First-principles data

rock-salt NaBr [Fm-3m], (001) surface, 14.8 Å film by PBE (remark: doubtful: it includes the strain energy of another functional's geometry) → surface energy 0.11 J/m2 [lab value: surface energy 0.178 J/m² ((001) face, extrapolated to 0 K, cleavage or contact angle)]
monoclinic WMoS2Se2 [Pm] by GFN1-xTB (tight binding) (remark: doubtful: it relaxed to a cell whose proportions differ from the given one's by over 8%) → hole mass (harmonic mean over directions) 0.853 m_e, shear modulus (Hill average) 35.93 GPa, Young's modulus (Hill average) 88.60 GPa, Poisson's ratio (Hill average) 0.233
orthorhombic TiMoSi [Ima2], Si-site Al, 1 of 8 replaced by r²SCAN → substitution energy 1.25 eV
trigonal Zn6Se2STe3 [P31m] by PET-MAD-S 1.6 (machine-learned potential) → shear modulus (Hill average) 26.46 GPa, Young's modulus (Hill average) 68.32 GPa, highest zone-centre vibration of the computed cell 289.3 cm⁻¹, energy of mixing from Zn2SeTe and Zn2STe in the P3m1 structure -1.023 meV/atom
tetragonal lead zirconate titanate 50/50 [I4mm], O-site F (site 2 of 3), doped with 8.33% fluorine by r²SCAN → net spin moment of the cell 0.957 μB, largest spin moment on one atom 0.532 μB
orthorhombic In5P2As2Sb [Imm2], (100) facet, 8.7 Å thick film by PBE+D3(BJ) → ionization potential 4.86 eV
orthorhombic WMo2Si6 [C222], Si-site Ga (next to 4 Mo, 5 Si and 1 W), 1 of 24 replaced by r2SCAN+D3(BJ)-ATM → substitution energy 0.16 eV
ZrWC2, thin film exposing the (11-20) face, ≈9-Å-thick layer with the outermost W substituted by Nb, indices in the ordered crystal's lattice basis by PBEsol → work function 3.55 eV